ordered Sn$_{0.25}$Ge$_{0.75}$ (P3m1), [1$\bar{1}$00]–[11$\bar{2}$0] shear strain: +3% / PET-MAD-S 1.6 (machine-learned potential) / energy relative to the unstrained cell 2.037 meV/atom / shear stress 0.869 GPa
Ga2AlBAs4 (P3m1), -4.5% uniaxial strain along [1-100], other dimensions held / GGA-PBEsol / energy relative to the unstrained cell 18.92 meV/atom / uniaxial stress, positive in tension -6.884 GPa
C$_{2}$TaW (R$\bar{3}$m), -1.5% (10$\bar{1}$0) biaxial strain / PET-MAD-S 1.6 (machine-learned potential) / energy relative to the unstrained cell 6.440 meV/atom / mean in-plane stress, positive in tension -6.770 GPa
Na$_{2}$O$_{4}$SnSr (P$\bar{6}$m2), ε_[0001] = +0.8%, uniaxial / PET-MAD-S 1.6+D3(BJ) (machine-learned potential) / energy relative to the unstrained cell 0.508 meV/atom / uniaxial stress, positive in tension 1.238 GPa
ordered Sc$_{0.25}$In$_{0.5}$Ga$_{0.25}$N (Cmmm), ε_[001] = +2.25%, uniaxial / PET-OMat-S (machine-learned potential) / energy relative to the unstrained cell 3.283 meV/atom / uniaxial stress, positive in tension 3.804 GPa
SnGeN2 (Ima2), +2.4% shear strain between [001] and [100] / PET-MAD-S 1.6 (machine-learned potential) / energy relative to the unstrained cell 1.273 meV/atom / shear stress 1.248 GPa
ordered Mg$_{0.4}$Zn$_{0.6}$O (C2/m), [010]–[100] shear strain: +4.5% / PET-OMAD-S (machine-learned potential) / energy relative to the unstrained cell 6.796 meV/atom / shear stress 5.012 GPa
SnGeO4 (P-421m), +1.12% shear strain between [100] and [001] / GGA-PBEsol / energy relative to the unstrained cell 0.451 meV/atom / shear stress 1.178 GPa
zinc-blende GaSb (F-43m), +3% biaxial strain in the (001) plane / SCAN / energy relative to the unstrained cell 13.49 meV/atom / mean in-plane stress, positive in tension 2.542 GPa
TaWMo4P6 (Pmm2), +0.8% biaxial strain in the (010) plane / PET-MAD-S 1.6 (machine-learned potential) / energy relative to the unstrained cell 1.975 meV/atom / mean in-plane stress, positive in tension 2.629 GPa
ordered In$_{0.8}$Ga$_{0.2}$P$_{0.6}$Sb$_{0.4}$ (R3m), -0.75% (0001) biaxial strain / GGA-PBEsol / energy relative to the unstrained cell 1.120 meV/atom / mean in-plane stress, positive in tension -0.826 GPa
TiSnS4 (Imma), -4.5% biaxial strain in the (001) plane / GGA-PBEsol / energy relative to the unstrained cell 23.56 meV/atom / mean in-plane stress, positive in tension -4.233 GPa
TiMo2SnS8 (C2/m), -0.8% biaxial strain in the (001) plane / PET-OMat-S (machine-learned potential) / energy relative to the unstrained cell 0.865 meV/atom / mean in-plane stress, positive in tension -0.861 GPa
AsGa$_{4}$In$_{2}$P$_{5}$ (Cm), ε_[100] = -2.4%, uniaxial / PET-OMAD-S+D3(BJ) (machine-learned potential) / energy relative to the unstrained cell 3.957 meV/atom / uniaxial stress, positive in tension -2.382 GPa
CaMnSi (P4/nmm), ε = +1.5% along [001], all other strain components zero / MACE-MPA-0 (machine-learned potential) (remark: doubtful: it relaxed to a cell whose proportions differ from the given one's by over 8%) / energy relative to the unstrained cell 0.579 meV/atom / uniaxial stress, positive in tension 0.632 GPa
ordered CdS$_{0.875}$Se$_{0.125}$ (P3m1), ε_[1$\bar{1}$00] = +3%, uniaxial / Stillinger-Weber (force field) / energy relative to the unstrained cell 6.946 meV/atom / uniaxial stress, positive in tension 2.941 GPa
Ni$_{2}$Pd$_{3}$PtSi$_{3}$ (Amm2), ε_[001] = -2%, uniaxial / PET-OMAD-S (machine-learned potential) / energy relative to the unstrained cell 2.685 meV/atom / uniaxial stress, positive in tension -3.222 GPa
Al4PAs3 (Amm2), +2.25% biaxial strain in the (001) plane, other dimensions held / GGA-PBEsol / energy relative to the unstrained cell 11.31 meV/atom / mean in-plane stress, positive in tension 3.488 GPa
ordered Hf$_{0.25}$Zr$_{0.75}$O$_{2}$ (P$\bar{4}$m2), +0.75% (100) biaxial strain / GGA-PBE / energy relative to the unstrained cell 0.787 meV/atom / mean in-plane stress, positive in tension 1.758 GPa
ordered Mg$_{0.25}$Zn$_{0.75}$O (Cm), -3% (100) biaxial strain / PET-OMAD-S (machine-learned potential) / energy relative to the unstrained cell 14.31 meV/atom / mean in-plane stress, positive in tension -6.493 GPa
PtS (P42/mmc), +0.75% biaxial strain in the (001) plane / r²SCAN / energy relative to the unstrained cell 1.122 meV/atom / mean in-plane stress, positive in tension 1.283 GPa
w-BN (P63mc), -1% uniaxial strain along [1-100] / GGA-PBEsol / energy relative to the unstrained cell 1.710 meV/atom / uniaxial stress, positive in tension -9.315 GPa
B$_{3}$Ru$_{2}$ (P6$_{3}$/mmc), -0.5% (0001) biaxial strain / PET-MAD-S 1.6 (machine-learned potential) / energy relative to the unstrained cell 0.881 meV/atom / mean in-plane stress, positive in tension -3.006 GPa
N$_{5}$Sc$_{3}$Y$_{2}$ (R$\bar{3}$m), +1% (0001) biaxial strain / DFT-LDA / energy relative to the unstrained cell 3.239 meV/atom / mean in-plane stress, positive in tension 4.358 GPa